Computed values

Within r²SCAN+U, orthorhombic CuMg14ZnO16 (space group Pmmm) is found to have a volume of 9.3 Å³ per atom.
Within DFT (r2SCAN), the (131) facet of monoclinic Zr6ON5 (space group C2/m) is found to have a work function of 2.11 eV.